Calculated properties

monoclinic Hf₂NbTi₃C₆ (C2/m, no. 12), -2.4% (001) biaxial strain by DFT (PBE) => cell volume per atom 11 A^3/atom
monoclinic Nb₂W₅ (C2/m, no. 12), -0.5% (010) biaxial strain by DFT (PBEsol) => computed bandgap energy 0.0 eV
orthorhombic TiGeO₄ (Pmmm, no. 47), uniaxially strained by +2% along [100], zero transverse strain by DFT (PBE) => average distance from each atom to its closest neighbor 1.949 Å, minimum first-shell coordination distance d_min of Ge 1.935 Å, longest center-to-vertex distance in the Ge coordination polyhedron 1.993 Å
defect stannite ZnIn₂Se₄ by r²SCAN+D3(BJ) (remark: doubtful: it includes the strain energy of another functional's geometry) => formation enthalpy -0.7 eV atom⁻¹